Simulation summary

At the HSE06 level, Pt on Hf's site in HfZrO4 in Pc (polar orthorhombic phase, Hf and Zr in alternate (001) planes, charge +1, spin 1/2, about C1 symmetry, nucleus: O with 1 Pt at 1.97 Å and 2 Zr at 2.06 to 2.22 Å, 2.91 Å from the atom with the most spin) shows an oxygen-17 hyperfine interaction tensor eigenvalue closest to zero of -0.30 MHz, an intermediate-magnitude principal value of the ¹⁷O hyperfine tensor of -1.08 MHz, a largest-magnitude principal value of the ¹⁷O hyperfine tensor of -17.3 MHz and an A_iso^core(¹⁷O) of 3.74 MHz.
According to HSE06, the V(O)-Si(Hf) associate in hafnon (HfSiO4) (charge -1, spin 1/2, about C1 symmetry, nucleus: O with 1 Si at 1.60 Å and 1 Hf at 2.06 Å, 2.42 Å from the atom with the most spin) has an oxygen-17 hyperfine interaction tensor eigenvalue closest to zero of -26.4 MHz, an intermediate-magnitude principal value of the ¹⁷O hyperfine tensor of -26.5 MHz, a largest-magnitude principal value of the ¹⁷O hyperfine tensor of -41.3 MHz and an A_iso^core(¹⁷O) of 3.29 MHz.
According to HSE06, F on O's site next to Ga on Zr's site in monoclinic ZrO2 in P21/c (charge -1, spin 1/2, on the O site with 3 Zr at a mean 2.09 Å, about C1 symmetry, nucleus: O with 3 Zr at 2.08 to 2.18 Å, 2.48 Å from the atom with the most spin) (remark: this charge is never the stable one) has an oxygen-17 hyperfine interaction tensor eigenvalue closest to zero of -35.6 MHz, an intermediate-magnitude principal value of the ¹⁷O hyperfine tensor of -35.7 MHz, a largest-magnitude principal value of the ¹⁷O hyperfine tensor of -45.1 MHz and an A_iso^core(¹⁷O) of 1.64 MHz.
According to HSE06, the Mg(Al)-C(O) associate in sapphire (Al2O3) (charge -1, spin 1, about C1 symmetry, nucleus: O with 3 Al at 1.81 to 1.99 Å and 1 Mg at 2.08 Å, 2.65 Å from the atom with the most spin) has an oxygen-17 hyperfine interaction tensor eigenvalue closest to zero of -11.3 MHz, an intermediate-magnitude principal value of the ¹⁷O hyperfine tensor of -11.4 MHz, a largest-magnitude principal value of the ¹⁷O hyperfine tensor of -25.8 MHz and an A_iso^core(¹⁷O) of 3.56 MHz.
According to HSE06, the Ti(Hf)-C(O) associate in ferroelectric orthorhombic HfO2 (charge -1, spin 1/2, on the O site with 3 Hf at a mean 2.10 Å, about C1 symmetry, nucleus: O with 2 Hf at 2.02 to 2.12 Å and 1 Ti at 2.10 Å, 2.66 Å from the atom with the most spin) (remark: this charge is never the stable one; the electron may be partly the host's own) has an oxygen-17 hyperfine interaction tensor eigenvalue closest to zero of -4.27 MHz, an intermediate-magnitude principal value of the ¹⁷O hyperfine tensor of -4.44 MHz, a largest-magnitude principal value of the ¹⁷O hyperfine tensor of -22.2 MHz and an A_iso^core(¹⁷O) of 4.61 MHz.
According to HSE06, the V(Y)-Ge(Y) associate in cubic Y2O3 (charge -1, spin 1/2, on the Y site with 6 O at a mean 2.28 Å and the Y site with 6 O at a mean 2.28 Å, about C1 symmetry, nucleus: O with 1 Ge at 1.81 Å and 3 Y at 2.42 to 2.50 Å, 2.89 Å from the atom with the most spin) (remark: this charge is never the stable one) has an oxygen-17 hyperfine interaction tensor eigenvalue closest to zero of 1.30 MHz, an intermediate-magnitude principal value of the ¹⁷O hyperfine tensor of 1.57 MHz, a largest-magnitude principal value of the ¹⁷O hyperfine tensor of -9.24 MHz and an A_iso^core(¹⁷O) of 2.60 MHz.